* Os [P6_3/mmc], bound vacancy–oxygen pair, O coordination: 3 Os, incl. E_f(vacancy), O source: O2 gas: r2SCAN (remark: not checked against measurements) heat of solution without zero-point correction 2.33 eV, dissolution energy including zero-point vibrational energy 2.38 eV
* a-Si2N2O, one N2 molecule, most stable site in a single supercell, center 2.62 Å from the nearest unperturbed host atom, shortest guest–host distance d(N–O) = 2.55 Å: r2SCAN+rVV10 (remark: not checked against measurements; a learned potential made the glass; for the intact gas, which may also react with the glass) binding energy of the dissolved species in the host (free gas as zero, negative if bound) 0.18 eV, ZPE term in the dissolution energy 0.05 eV
* borosilicate glass (4 B : 15 Si) with a single Cu interstitial, q = -1 e, Fermi level in mid-gap, arithmetic mean over the global-minimum sites of the cells: HSE06 on r2SCAN geometries (remark: not checked against measurements; the glass is a bond-switching model) insertion energy relative to an isolated Cu atom 2.08 eV
* TiSi2 [Fddd], Mo_{Si} center, element-rich limits at μ_i = μ_i(pure element) or where a vacancy formation energy reaches zero, other compounds neglected: RPBE on r2SCAN geometries (remark: not checked against measurements) Mo impurity formation energy in the Ti-rich limit, referenced to bulk Mo 0.83 eV, Mo impurity formation energy in the Si-rich limit, referenced to bulk Mo 1.60 eV
* a-SiOCN containing 11 at.% H (Si40O40N18C10H14 cell), one CO2 molecule, most stable site in a single supercell, center 2.89 Å from the nearest unperturbed host atom, shortest guest–host distance d(O–H) = 2.57 Å: rev-vdW-DF2 on r2SCAN+rVV10 geometries (remark: not checked against measurements; the glass is a bond-switching model; for the intact gas, which may also react with the glass) binding energy of the dissolved species in the host (free gas as zero, negative if bound) -0.46 eV
* an extra Na atom in amorphous Si3N4, charge +1, Fermi level at mid-gap, mean over cells' lowest sites: PBEsol on r2SCAN geometries (remark: not checked against measurements; a learned potential made the glass; the guest binds to a flaw of the glass in some cells) solution energy relative to bulk Na -0.87 eV, insertion energy relative to an isolated Na atom -2.02 eV
* NiSi [Pnma], interstitial Ti: optB86b-vdW on r2SCAN geometries (remark: not checked against measurements; it pushes an atom of Ni off its site) solution energy of Ti relative to bulk Ti 1.66 eV
* extra In atom in ordinary-density amorphous SiO2 built by bond switching, q = +2 e, Fermi level in mid-gap, arithmetic mean over the global-minimum sites of the cells: r2SCAN+rVV10 on r2SCAN geometries (remark: not checked against measurements; the glass is a bond-switching model) solution energy relative to bulk In 3.48 eV, insertion energy relative to an isolated In atom 0.84 eV
* an extra Li atom in densified amorphous SiO2, charge 0, mean over cells' lowest sites: HSE06 on r2SCAN geometries (remark: not checked against measurements; the glass is a bond-switching model; charge or spin leaves the guest in some cells) insertion energy relative to an isolated Li atom -1.21 eV
* V2N [P-31m], Co_{i} center: RPBE on r2SCAN geometries (remark: not checked against measurements) solution energy of Co relative to bulk Co 3.23 eV
* an extra Cu atom in amorphous HfO2, charge 0, mean over cells' lowest sites: DD-PBE0 on r2SCAN geometries (remark: not checked against measurements; a learned potential made the glass; charge or spin leaves the guest in some cells; the glass settled further in some cells) insertion energy relative to an isolated Cu atom -0.69 eV
* amorphous SiO2 with one OH group to six Si, containing one interstitial Mg atom, charge 0 e, most stable site in each amorphous cell, cell-averaged: HSE06 on r2SCAN geometries (remark: not checked against measurements; the glass is a bond-switching model) insertion energy relative to an isolated Mg atom -1.97 eV